First-principles data

With r²SCAN+rVV10, we obtain for LiAg7Cd4Si4Te8Se8 in P1 a net magnetic moment of 0.00 μB/atom. With r2SCAN, we obtain for rhombohedral Cd7Pb2 in R-3m a net magnetic moment of 0.00 μB/atom.